* Lu<sub>2</sub>NiZn (Amm2, No. 38): r2SCAN (remark: without LO-TO splitting) highest phonon wavenumber at q = 0 (without LO–TO splitting) 187 cm-1